{"compound": "amorphous 2:3:1 indium-gallium-zinc oxide", "system": "O atom (bonded to 1 In, 1 Ga and 1 Zn at 1.82 to 2.13 Å), non-defective cell, melt-quench realization 5", "method": "HSE06 on r²SCAN geometries", "remark": "such values missed their lab check; a learned potential made the glass", "¹⁷O NMR quadrupolar coupling parameter C_Q [MHz]": -4.36}
{"compound": "amorphous 1:3:2 indium-gallium-zinc oxide", "system": "O atom (bonded to 1 In, 1 Ga and 1 Zn; 2.85 Å from the defect) at interstitial H (charge -1; as H on metal; nearest metals In at 1.8 Å, In at 2.3 Å, Ga at 2.4 Å, Ga at 2.7 Å and Ga at 3.1 Å)", "method": "DFT-r2SCAN", "remark": "not checked against measurements; a learned potential made the glass; usually not the lowest form at this charge; includes a lasting rearrangement of the glass; without the cell's charged background, about 0.2 eV higher per unit of positive charge; with the core hole its sign may differ", "ΔEB(O 1s, initial state) with respect to the pristine-film O average [eV]": -0.24, "O 1s binding energy shift without final-state effects, relative to the same atom in the absence of the defect [eV]": 0.33}
{"compound": "prereaction complex for the ligand exchange TiH3Br(g) + SiH4(g) → TiH4(g) + SiH3Br(g)", "system": "spin singlet", "method": "ωB97M-V//ωB97X-D3(BJ)", "remark": "not checked against measurements", "ΔH(298 K) relative to separated reactants [kJ/mol]": -26.0}
{"compound": "the reaction Si2Cl6* → SiCl2SiCl3* + Cl* on Si-terminated TaSi2(10-12) precovered with 5.2 I per nm²", "system": "1.53 nm² cell", "method": "harmonic transition-state theory on r²SCAN+rVV10//rev-vdW-DF2", "remark": "the same calculation in rev-vdW-DF2 missed its lab check on clean surfaces' barriers; the saddle has no imaginary mode on a rigid slab; may be too fast, as any rise to the separated fragments isn't counted", "lg(k_fwd/s⁻¹) at 200 °C": -6.2, "lg(k_fwd/s⁻¹) at 300 °C": -3.1, "lg(k_fwd/s⁻¹) at 400 °C": -0.9, "log10 of the reactive uptake coefficient at 300 °C, excluding site blocking by the layer": -15.2}
{"compound": "the aqueous conversion of [CeF3(OH)(H2O)2]⁻ (roughly octahedral, doublet) to [CeF3(OH)(H2O)]⁻ (trigonal bipyramidal, doublet)", "system": "balanced by liquid water", "method": "ωB97M-V/SMD//B3LYP-D4 with no outer waters", "remark": "not checked against measurements", "change in standard Gibbs free energy at 25 °C [kJ/mol]": -3.4}
{"compound": "OH-covered a-Ta2O5 with 4.7 OH nm⁻²", "system": "reaction O-H* + O-Zr(C5H5)(NMe2)2* → (O)2Zr(C5H5)(NMe2)* + HNMe2 (later ligand exchange; following O-H* + ZrCp(NMe2)3 → O-Zr(C5H5)(NMe2)2* + HNMe2; the grafted Zr is bonded to one O of the surface; one surface proton has also moved), 1.27 nm² supercell", "method": "r²SCAN+rVV10", "remark": "one patch of a glass that a learned potential made; the saddle covers only a later part of the step; the saddle may be that of another motion; the starting surface has a lower form", "transition-state Bader charge of the reacting O atom [e]": -1.25, "transition-state Bader charge of the reacting H atom [e]": 0.45, "transition-state Bader charge of the reacting Zr atom [e]": 2.37, "transition-state Bader charge of the reacting N atom [e]": -1.15}
{"compound": "gaseous BCl2(hfac)", "system": "name: dichloro(hexafluoroacetylacetonato)borane", "method": "binary-encounter-Bethe (BEB) theory on G0W0 levels//ωB97X-D3(BJ)", "remark": "this method missed its lab check", "peak electron-impact TICS [Å²]": 25.1}
{"compound": "diamond cubic Si", "space_group": "Fd-3m, #227", "system": "Sn_Si-Au_Si, charge 0, spin 1/2, about Cs symmetry, nucleus: Si with 4 Si at 2.32 to 2.36 Å, 4.7 Å from the atom with the most spin, mean of 2 alike", "method": "r²SCAN on HSE06 geometries", "net spin within the atom's Voronoi cell [electrons]": 0.019}
{"compound": "wurtzite AlN", "space_group": "P63mc", "system": "P on N's site, charge +4", "method": "DFT-r2SCAN", "remark": "such values missed their lab check; metastable, as the same atoms form a lower defect; an unsure alignment", "initial-state N 1s BE shift vs. pristine bulk (one atom, 3.5 Å from defect center) [eV]": 1.86, "initial-state N 1s BE shift vs. pristine bulk (one atom, 3.6 Å from defect center) [eV]": 1.89, "initial-state N 1s BE shift vs. pristine bulk (one atom, 4.6 Å from defect center) [eV]": 2.69}
{"compound": "m-ZrO2", "system": "Ta_Zr-Si_Zr, global-minimum configuration found for each charge state", "method": "DD-r²SCAN", "remark": "its two charges lie on unlike sites or axes; not checked against measurements", "(-1/+1) charge transition level above the VBM [eV]": 5.28, "pressure coefficient of the energy separation from the VBM up to the (+1/-1) level [meV/GPa]": 37, "d[EC − ε(+1/-1)]/dP [meV/GPa]": -35}
{"compound": "fluorinated wurtzite ZnO(10-10), with 11.9 F per nm²", "system": "reaction Zn(acnac)2* → Zn vacancy + Zn(acnac)2(g) (acnac = 4-iminopent-2-en-2-olate) at a top Zn atom (originally bonded to 4 F and 1 O), 1.34 nm² cell", "method": "rev-vdW-DF2//r²SCAN+rVV10", "remark": "not checked against measurements; the surface is metastable, as it has a lower form", "E_des of the etch product [eV]": 2.56}
{"compound": "SiF2CH3 adsorbed on a Si-terminated ZrSi2(021) slab (axes c < a < b)", "method": "rev-vdW-DF2", "d_min(Si_ads-Si_surf) [Å]": 2.33, "shortest interfacial Si–Zr bond, adsorbate Si to surface Zr [Å]": 3.37, "shortest interfacial F–Zr bond, adsorbate F to surface Zr [Å]": 2.50, "r(C–H) within the adsorbate [Å]": 1.10, "r(C–Si) within the adsorbate [Å]": 1.85, "d_max(Si-F) within the adsorbate [Å]": 1.66}
{"compound": "fluorinated (-111) facet of m-HfO2 carrying 18.3 F per nm²", "system": "one impact of a neutral 5 eV F atom, normal incidence, aimed 0.1 Å from the highest Hf atom, on a line passing 0.54 Å from an F 1.8 Å above the top and 0.10 Å from an Hf at the top, slab at 0 K", "method": "r²SCAN+rVV10 on r²SCAN geometries", "remark": "not checked against measurements; one trajectory, not a mean", "net energy change after the F impact: relaxed slab with the F plus whatever left it at rest, minus pristine slab plus free F [eV]": -1.04}
{"compound": "gas-phase dissociation PtMe2(PMe3) → PtMe(PMe3) + CH3", "method": "PBE0-D3(BJ)//ωB97X-D3(BJ)", "remark": "not checked against measurements", "BDE at 0 K [eV]": 2.41}
{"compound": "migration of N atoms through the bulk copper lattice", "method": "DFT-r2SCAN", "remark": "this method missed its lab check", "hopping barrier of interstitial N [eV]": 1.08}
{"compound": "elementary step SiH3Cl* → SiH3* + Cl* on the Ni/Si-terminated NiSi(111) surface precovered by 1.3 iPr-amd nm⁻²", "system": "1.54 nm² cell, iPr-amd: N,N'-diisopropylacetamidinate", "method": "optB88-vdW//rev-vdW-DF2", "remark": "the same calculation in rev-vdW-DF2 missed its lab check on clean surfaces' barriers; only an estimate, as no saddle converged", "Ea of the reverse step, with the products adsorbed apart as the reference [eV]": 1.47, "transition-state energy referenced to the vapour-phase reactant [eV]": -0.21}
{"compound": "the reaction CH3CHNH* → CH3CNH* + H* on Pt(111)", "method": "harmonic transition-state theory on RPBE//rev-vdW-DF2", "lg(k_fwd/s⁻¹) at 200 °C": 9.2, "lg(k_fwd/s⁻¹) at 300 °C": 10.1, "lg(k_fwd/s⁻¹) at 400 °C": 10.7, "log10(k_rev/s⁻¹) at 300 °C, per site at unit coverages": 3.4, "log10 γ at 300 °C, γ = reaction probability per gas-surface collision": -6.0}
{"compound": "CH3C(CH3)NCH(ads) on NiAl(100) with Al termination", "method": "RPBE//rev-vdW-DF2", "remark": "the same calculation in rev-vdW-DF2 missed its lab check", "formation energy (gas-phase references: CH4, NH3, H2) [eV]": 4.07}
{"compound": "Si–N bond cleavage by H3PO4 together with H3O⁺ in the silicon nitride cluster model SiF3-NHSiH3 in aqueous solution", "system": "associative mechanism, 3 additional explicit waters, preformed etchant complex at 1 mol/L", "method": "r²SCAN-D4/SMD//B3LYP-D4", "remark": "this method missed its lab check", "ΔG(TS4) vs. separated reactants (Si-N breaks, H transfer, 25 °C) [kJ/mol]": 22.9, "ΔG of the product complex vs. separated reactants (25 °C) [kJ/mol]": -35.9}
{"compound": "α-As2Te3", "space_group": "C2/m, #12", "system": "Pb_As defect, 4i site, CN = 3 (Te), mean d = 2.67 Å", "method": "DD-RSH-CAM", "nearest-neighbour Pb–Te distance, charge state +1 [Å]": 3.06, "Δr(Pb) from the lattice site, q = +1 [Å]": 0.82, "nearest-neighbour Pb–Te distance, charge state -1 [Å]": 3.01, "Δr(Pb) from the lattice site, q = -1 [Å]": 0.52}
{"compound": "Co-on-Mo substitution at the tetragonal-MoSi2(110)/3C-SiC(111) coincidence interface, Si-terminated on the SiC side", "system": "1 solute per 0.71 nm², 4:9 surface unit cell match, twist angle 0.1°, SiC strain -2% and -2.3%", "method": "DFT-r2SCAN", "remark": "not checked against measurements; an idealized interface, with no sites tried inside the SiC", "solute segregation energy to the energetically preferred site from a substitutional site in bulk MoSi2 (negative if bound) [eV]": -1.97}
{"compound": "NbSi2", "space_group": "P6_222, #180", "system": "La_Nb defect, chemical-potential range limited by precipitation of the pure elements or by vacancies forming spontaneously, without other compounds as competing phases", "method": "PBEsol on r²SCAN geometries", "remark": "not checked against measurements", "heat of solution of bulk lanthanum at the Nb-rich limit [eV]": 4.11, "heat of solution of bulk lanthanum at the Si-rich limit [eV]": 2.13}
{"compound": "H-adsorbed InP(110) (θ = 10.9 H/nm², initially adsorbate-free surface)", "system": "1.47 nm² supercell", "method": "rev-vdW-DF2//r²SCAN+rVV10", "remark": "a rebuilt layer, which a real surface needn't reach; r2SCAN+rVV10 missed its lab check on level shifts", "vacuum level offset between the modified and unmodified surfaces (modified minus unmodified), referenced to the bulk-like region of the slab [eV]": -0.65}
{"compound": "Al(iPr-amd)Cl2/Ni2Al3(10-11) (Al-terminated)", "system": "iPr-amd: N,N'-diisopropylacetamidinate", "method": "rev-vdW-DF2", "remark": "this method missed its lab check on binding energies; some starts fell apart, so it may be short-lived", "adsorption free energy in the harmonic approximation at 200 °C and 10 Pa [eV]": -0.08, "adsorption free energy in the harmonic approximation at 300 °C and 10 Pa [eV]": 0.27, "adsorption free energy in the harmonic approximation at 400 °C and 10 Pa [eV]": 0.61}